formula  symmetry  functional  E_form [eV/atom]
Co5O8  F-43m  r2SCAN+rVV10  -1.27
Ti2Ni3Cu3  R32  r²SCAN  -0.26